First-principles data

| compound | symmetry | functional | result |
|---|---|---|---|
| AgGaSeS | Cc | DFT (r2SCAN) | maximum longitudinal piezoelectric coefficient e33* 0.29 C m⁻²; piezoelectric coefficient d33 maximized over crystal orientation 6.7 pC/N; largest shear piezoelectric modulus d 16.8 pC/N; hydrostatic piezoelectric strain coefficient (magnitude) 1.3 pC/N; piezoelectric voltage constant g33 maximized over crystal orientation 72.5 mV m/N; maximum piezoelectric coupling k² for the thickness mode 1.0 % |
| HgZnSe2 | P-4m2, #115 | r2SCAN+rVV10 and r2SCAN | maximum longitudinal piezoelectric coefficient e33* 0.47 C m⁻²; piezoelectric coefficient d33 maximized over crystal orientation 9.2 pC/N; largest shear piezoelectric modulus d 20.5 pC/N; hydrostatic piezoelectric strain coefficient (magnitude) 0.0 pC/N; piezoelectric voltage constant g33 maximized over crystal orientation 57.5 mV m/N; maximum effective transverse piezoelectric coefficient e31,f 0.55 C m⁻² |